DFT results

r2SCAN meta-GGA predicts that InGa2SbAs2 in Cm (remark: without LO-TO splitting) has a highest-frequency Γ mode without LO–TO splitting of 258 cm-1. r2SCAN meta-GGA gives Mg2AgGaTe4 in I-42m (ε = +4.5% along [001], all other strain components zero) (remark: without LO-TO splitting) a highest-frequency Γ mode without LO–TO splitting of 248 cm-1. DFT-LDA gives indium arsenate in Cmmm (remark: without LO-TO splitting) a highest-frequency Γ mode without LO–TO splitting of 774 cm-1. DFT (PBEsol) predicts that Ag2PbSiTe4 in I-42m (remark: without LO-TO splitting) has a highest-frequency Γ mode without LO–TO splitting of 329 cm-1. DFT (PBEsol) predicts that PbHg5S2Te4 in P3m1 (remark: without LO-TO splitting) has a highest-frequency Γ mode without LO–TO splitting of 243 cm-1. EAM (force field) gives Mo3Co3Al2 in R32 (under 4 GPa pressure) (remark: without LO-TO splitting) a highest-frequency Γ mode without LO–TO splitting of 326 cm-1. MACE-MPA-0 (machine-learned potential) gives Ba2Fe2Rh2BiAs3 in C2 (remark: doubtful: it relaxed to a cell whose proportions differ from the given one's by over 8%; without LO-TO splitting) a highest-frequency Γ mode without LO–TO splitting of 237 cm-1. r2SCAN meta-GGA gives FePdRhGe in F-43m (remark: without LO-TO splitting) a highest-frequency Γ mode without LO–TO splitting of 208 cm-1. r2SCAN meta-GGA predicts that MgHgSn2P4 in I-4 (+1.6% uniaxial strain along [001]) (remark: without LO-TO splitting) has a highest-frequency Γ mode without LO–TO splitting of 364 cm-1. DFT-LDA predicts that BaMgBiH in P4/nmm (remark: without LO-TO splitting) has a highest-frequency Γ mode without LO–TO splitting of 777 cm-1. PET-OMAD-S (machine-learned potential) predicts that La3AuZn2 in P4/mmm (remark: doubtful: it relaxed to a cell whose proportions differ from the given one's by over 8%; without LO-TO splitting) has a highest-frequency Γ mode without LO–TO splitting of 119 cm-1. PET-MAD-S 1.6 (machine-learned potential) predicts that Nb2W5 in R-3m (+1% (0001) biaxial strain, out-of-plane dimension fixed) (remark: without LO-TO splitting) has a highest-frequency Γ mode without LO–TO splitting of 202 cm-1. DFT (PBEsol) gives TiRu7 in Fmm2 (remark: without LO-TO splitting) a highest-frequency Γ mode without LO–TO splitting of 273 cm-1. MACE-MPA-0 (machine-learned potential) predicts that TiTa2Nb3C3 in R3 (remark: without LO-TO splitting) has a highest-frequency Γ mode without LO–TO splitting of 621 cm-1. r2SCAN meta-GGA predicts that Cs2HgIBr3 in Immm (remark: without LO-TO splitting) has a highest-frequency Γ mode without LO–TO splitting of 127 cm-1. r2SCAN meta-GGA gives CoAu3 in R-3m (remark: without LO-TO splitting) a highest-frequency Γ mode without LO–TO splitting of 226 cm-1. DFT (PBEsol) predicts that HfMoV4 in F-43m (remark: without LO-TO splitting) has a highest-frequency Γ mode without LO–TO splitting of 357 cm-1. r2SCAN+rVV10 predicts that AlSiTe3 in C2/m (remark: without LO-TO splitting) has a highest-frequency Γ mode without LO–TO splitting of 503 cm-1. optB88-vdW gives CsPd2H in Fd-3m (remark: without LO-TO splitting) a highest-frequency Γ mode without LO–TO splitting of 1055 cm-1. CHGNet 0.3.0 (machine-learned potential) gives SnSi3 in R-3m (-1.5% (0001) biaxial strain) (remark: without LO-TO splitting) a highest-frequency Γ mode without LO–TO splitting of 357 cm-1. r2SCAN meta-GGA gives CsAlC2S6 in R-3 (remark: without LO-TO splitting) a highest-frequency Γ mode without LO–TO splitting of 904 cm-1. PET-OMat-S+D3(BJ) (machine-learned potential) predicts that Be2SnGeP4 in I-4 (-0.5% (001) biaxial strain) (remark: without LO-TO splitting) has a highest-frequency Γ mode without LO–TO splitting of 637 cm-1. DFT (PBEsol) gives rock-salt barium telluride (+0.75% (001) biaxial strain) (remark: without LO-TO splitting) a highest-frequency Γ mode without LO–TO splitting of 98 cm-1. DFT (PBEsol) predicts that MgV4InN2 in P-6m2 (remark: without LO-TO splitting) has a highest-frequency Γ mode without LO–TO splitting of 636 cm-1. SevenNet-0 (machine-learned potential) predicts that In3AlSe6 in R3 (+1.5% (0001) biaxial strain) (remark: without LO-TO splitting) has a highest-frequency Γ mode without LO–TO splitting of 230 cm-1. r2SCAN+D3(BJ)-ATM gives Ga3AlN4 in R3m (remark: without LO-TO splitting) a highest-frequency Γ mode without LO–TO splitting of 791 cm-1. PET-OMat-S (machine-learned potential) predicts that LiCuIn2Te4 in I-42m (remark: without LO-TO splitting) has a highest-frequency Γ mode without LO–TO splitting of 323 cm-1. r2SCAN meta-GGA predicts that Sc3Se2S in Immm (remark: without LO-TO splitting) has a highest-frequency Γ mode without LO–TO splitting of 365 cm-1. DFT (PBEsol) predicts that Rb2FeBr4 in I4/mmm (remark: not the ground state; without LO-TO splitting) has a highest-frequency Γ mode without LO–TO splitting of 166 cm-1. DFT-LDA predicts that xenon difluoride in I4/mmm (under 4 GPa pressure) (remark: without LO-TO splitting) has a highest-frequency Γ mode without LO–TO splitting of 506 cm-1. rVV10 gives WTi3SSe7 in P3m1 (remark: without LO-TO splitting) a highest-frequency Γ mode without LO–TO splitting of 341 cm-1. DFT (PBEsol) predicts that Ba2CuAl in R3m (remark: without LO-TO splitting) has a highest-frequency Γ mode without LO–TO splitting of 232 cm-1.